Computed values

HSE06 run on orthorhombic ordered InBr0.5Cl0.5 (space group Amm2, no. 38) finished: calculated E_g^dir = 1.70 eV